Computed values

SrMgZnAl2 (I-4m2) was studied in WC, where its volume equals 22.5 Å³ per atom.